{"compound": "gaseous CHCCCH", "system": "10 Pa in 100 Pa of N2", "method": "unimolecular rate theory on r²SCAN-D4//PBE0-D3(BJ)", "remark": "the same calculation in ωB97M-V missed its lab check on main-group rates; faster routes may be missing", "log10 of an upper bound on the total one-step unimolecular decomposition rate in s⁻¹ at 100 °C": -55.6, "log10 of an upper bound on the total one-step unimolecular decomposition rate in s⁻¹ at 200 °C": -40.2, "log10 of an upper bound on the total one-step unimolecular decomposition rate in s⁻¹ at 300 °C": -30.2, "log10 of an upper bound on the total one-step unimolecular decomposition rate in s⁻¹ at 400 °C": -23.2}
{"compound": "zinc-blende GeSi", "space_group": "F-43m", "system": "As on Ge's site", "method": "DD-RSH-CAM", "remark": "a further charge may be stable; this method missed its lab check", "highest stable defect charge state [e]": 1, "minimum stable charge q_min [e]": 0.00}